{"compound": "Ge1 Hf1 O4", "space_group": "Cmmm", "method": "WC", "average electron effective mass [m₀]": 0.34}